First-principles data

The surface step with line direction [1-10] on the (110) plane of cubic nickel monoaluminide (NiAl) in Pm-3m, no. 221 (unreconstructed single-layer step, vicinal (5 5 -1) surface, terrace width 14.3 Å, second most stable edge termination in PBEsol at mid-range chemical potentials, lowest-coordinated atom Ni (CN 7), deficit of 0.5 Al atoms per period relative to bulk and terraces) was studied in RPBE on rescaled PBEsol geometries (remark: such dipoles came out smaller than the few measured ones), where its electric dipole moment of one repeat length of step (positive for work function change ΔΦ < 0) equals 0.132 D.